crystal & system & theory & remark & quadrupole coupling C_Q of ¹⁷O [MHz] \\
\hline
a-InGaZnO4 & O atom (bonded to 2 In and 1 Ga at 1.91 to 2.10 Å), defect-free, melt-quenched sample 1 & LAK on r2SCAN geometries & such values missed their lab check; a learned potential made the glass & 4.54 \\